Simulation summary

Calculations on TlAg2VCl6 (space group P1) with r2SCAN+U+rVV10 yield a formation energy from the elements of -1.04 eV per atom.

Calculations on CuAl2(P2O7)2 (space group P2_1/c) with r2SCAN yield a formation energy from the elements of -2.50 eV per atom.